Calculations on an In atom (bonded to 5 O; 3.21 Å from the defect) at interstitial H (charge -1; as H on metal; nearest metals Ga at 1.7 Å, In at 1.9 Å, In at 2.9 Å, In at 3.2 Å and Ga at 3.6 Å) in amorphous indium gallium oxide with an atomic In:Ga ratio of 2:1 with HSE06 on r2SCAN geometries (remark: such values missed their lab check, which had only other elements; a learned potential made the glass; usually not the lowest form at this charge) yield an indium-115 quadrupolar coupling C_Q of 278 MHz.
Calculations on an In atom (bonded to 5 O; 3.76 Å from the defect) at an O vacancy holding one H (charge -1; as H on metal; the missing O was bonded to 4 In; nearest metals In at 1.9 Å, In at 2.0 Å, In at 2.3 Å, In at 2.9 Å and Zn at 3.7 Å) in amorphous In-Zn oxide (In:Zn = 5:1) with HSE06 on r2SCAN geometries (remark: such values missed their lab check, which had only other elements; a learned potential made the glass; it may ionize in a larger cell; metals trap two of the electrons, and in HSE06 such forms are almost never as stable as charge +1) yield an indium-115 quadrupolar coupling C_Q of 249 MHz.
Calculations on an In atom (bonded to 5 O; to 6 O without the defect; 2.37 Å from the defect) at an O vacancy holding one H (charge +1; as H on metal; the missing O was bonded to 4 In; nearest metals In at 2.1 Å, In at 2.2 Å, In at 2.4 Å, In at 2.8 Å and Zn at 3.7 Å) in amorphous indium zinc oxide with an atomic In:Zn ratio of 2:1 with LAK on r2SCAN geometries (remark: such values missed their lab check, which had only other elements; a learned potential made the glass; the structure isn't a minimum in HSE06) yield an indium-115 quadrupolar coupling C_Q of -157 MHz.
Calculations on an In atom (with a share of the trapped electrons; neighbours O at 2.18, 2.24, 2.29 and 2.33 Å; nearest metal In at 3.00 Å; 2.67 Å from the defect) at an O vacancy holding one H (charge -1; as H on metal; the missing O was bonded to 3 In and 1 Ga; nearest metals In at 2.1 Å, In at 2.2 Å, Ga at 2.5 Å, In at 2.7 Å and In at 3.6 Å) in amorphous indium gallium oxide with an atomic In:Ga ratio of 3:1 with r2SCAN (remark: such values missed their lab check, which had only other elements; a learned potential made the glass; it may ionize in a larger cell; metals trap two of the electrons, and in HSE06 such forms are almost never as stable as charge +1; the sign means little, as η is near 1) yield an indium-115 quadrupolar coupling C_Q of -147 MHz and an asymmetry parameter η of the electric field gradient tensor of 0.97.